{"formula": "tetragonal TiBaO3", "sg": "P4mm", "lab value": "smallest direct gap 3.05 eV (tetragonal, single crystal, 298 K, from k^2 extrapolation, optical absorption edge), density 6.02 g/cm³ (300 K)", "xc": "hybrid DFT (HSE06)", "theoretical E_g^dir [eV]": 3.89, "ρ [g cm⁻³]": 6.00, "formation energy with respect to competing phases [meV atom⁻¹]": -26}
{"formula": "calcite CaCO3", "sg": "R-3c", "lab value": "density 2.71 g/cm³ (trigonal (marble))", "xc": "hybrid DFT (HSE06)", "theoretical E_g^dir [eV]": 7.36, "ρ [g cm⁻³]": 2.68, "formation energy with respect to competing phases [meV atom⁻¹]": -248}
{"formula": "NbBa3NaO6", "sg": "R-3c", "xc": "hybrid DFT (HSE06)", "theoretical E_g^dir [eV]": 4.64, "theoretical band-gap energy (incl. SOC) [eV]": 4.64}
{"formula": "Ba4HfO6", "sg": "R-3c", "xc": "hybrid DFT (HSE06)", "theoretical E_g^dir [eV]": 4.51, "theoretical band-gap energy (incl. SOC) [eV]": 4.50}
{"formula": "Ga2CaTe4", "sg": "Cccm", "xc": "hybrid DFT (HSE06)", "theoretical E_g^dir [eV]": 1.18, "theoretical band-gap energy (incl. SOC) [eV]": 0.79}
{"formula": "fresnoite-type V3Rb2O8", "xc": "hybrid DFT (HSE06)", "theoretical E_g^dir [eV]": 2.91, "theoretical band-gap energy (incl. SOC) [eV]": 2.91}
{"formula": "Zn2GeSiN4", "sg": "P21", "xc": "hybrid DFT (HSE06)", "theoretical E_g^dir [eV]": 4.16}
{"formula": "UTl3F7", "sg": "Cm", "xc": "hybrid DFT (HSE06)", "theoretical E_g^dir [eV]": 3.32, "theoretical band-gap energy (incl. SOC) [eV]": 3.07}